DFT results

crystal, symmetry, case, theory, result
lutetium carbide Lu2C, R-3m, (0001)-oriented surface, GGA-PBE, E_vac − EF 3.89 eV
Ce(NH2)N, P-1, (01-2)-oriented surface, r2SCAN+rVV10, surface energy 0.62 J/m2